crystal & symmetry & system & functional & remark & result \\
\hline
Sb2Se2Te & R3m & S substituting for Te, 1 in 7 & MACE-MPA-0+D3(BJ) (machine-learned potential) & - & substitution energy -0.17 eV \\
Co5Ni3 & Cmmm & - & DFT (r2SCAN) & - & lattice constant a 7.090 Å; length of lattice vector b 6.927 Å; length of lattice vector c 3.467 Å; mass density 9.181 g cm⁻³; mean NN distance 2.445 Å; average nearest-neighbor distance around Ni (CN = 12) 2.469 Å \\
Pt$_2$PdGe & C2/m, No. 12 & - & DFT (PBEsol) & - & calculated E$_g$ 0.00 eV \\
La$_5$As$_4$Bi & R-3m, No. 166 & neutral La vacancy (site 2 of 3), cell size N$_{atoms}$ = 40 & DFT (r2SCAN) & - & N(E) within ~0.4 eV of E$_F$ 0.337 states/eV per atom \\
Sn$_2$MnTe$_4$ & C2/m, No. 12 & - & DFT (PBEsol) & - & mean atomic volume 28.9 Å^3/atom \\
TiW$_2$ & Fd-3m, No. 227 & Zr on the Ti site, 1 out of 8 & DFT (LDA) & doubtful: it includes the strain energy of another functional's geometry & substitution energy -0.50 eV \\
Mn2FeB2 & P4/mbm & (101) surface, 7.7 Å film & DFT (PBEsol) & - & magnetic moment 0.95 μB per atom \\
Na$_4$Zn$_2$FeCuF$_{12}$ & Cm, No. 8 & - & DFT (PBEsol) & - & mean atomic volume 11.6 Å^3/atom \\